Computed values

compound, symmetry, system, functional, remark, result
θ-Al2O3, C2/m, "N–H complex (N(O)–H(i)), q = +1, S = 1/2, 3-fold coordinated O site with a mean Al–O distance of 1.79 Å, approximate C1 symmetry", PBEsol on HSE06 geometries, this charge is never the stable one, combined contribution of all aluminum atoms to the net spin magnetisation 0.01 electrons; combined contribution of all hydrogen atoms to the net spin magnetisation 0.00 electrons; combined contribution of all nitrogen atoms to the net spin magnetisation 0.78 electrons; combined contribution of all oxygen atoms to the net spin magnetisation 0.21 electrons
wurtzite AlN, -, "Zr–H complex (Zr(Al)–H(i)), q = -1, S = 1/2, approximate Cs symmetry", PBEsol on HSE06 geometries, -, combined contribution of all aluminum atoms to the net spin magnetisation 0.24 electrons; combined contribution of all hydrogen atoms to the net spin magnetisation 0.06 electrons; combined contribution of all nitrogen atoms to the net spin magnetisation 0.27 electrons; combined contribution of all zirconium atoms to the net spin magnetisation 0.43 electrons